compound, case, functional, remark, ΔE_ads for the molecularly adsorbed state (negative = stable) [eV]
amorphous SiO2 with 4.1 OH per nm², "tetrakis(dimethylamido)hafnium adsorbed on a full inhibitor layer of methanesulfonic acid (bound by MeSO3H + OH* → CH3SO3* + H2O; 3.4 per nm²), 1.45 nm² cell", rev-vdW-DF2//r²SCAN+rVV10, "not checked against measurements; one patch of a glass that a learned potential made; the adsorbed precursor has a lower state, perhaps behind a barrier; the slab has a lower form", -0.73
amorphous Al2O3 with 7.2 OH per nm², "bis(tert-butylimido)bis(dimethylamido)molybdenum adsorbed on a full inhibitor layer of acetylacetone (enol) (bound by Hacac + OH* → C5H7O2* + H2O; 3.6 per nm²), 1.11 nm² cell", r²SCAN+rVV10, not checked against measurements; crowded by its periodic images; one patch of a glass that a learned potential made; the slab has a lower form, -0.79
a-HfO2 with a surface OH coverage of 6.7 per nm², "tricarbonyl(trimethylenemethane)ruthenium adsorbed on a full inhibitor layer of trimethoxy(propyl)silane (bound by Si(nPr)(OMe)3 + H* → SiC5H13O2* + CH4O; 2.5 per nm²), slab cell with a surface area of 1.19 nm²", r²SCAN+rVV10, not checked against measurements; one patch of a glass that a learned potential made, -0.54
bare Ru(0001), "HfCl4 adsorbed on a full inhibitor layer of iodoethane (bound by EtI → C2H4* + I* + ½ H2; 2.5 per nm²), 1.57 nm² cell", optB88-vdW//r²SCAN+rVV10, "not checked against measurements; the inhibitors move aside, over an unknown barrier", -0.42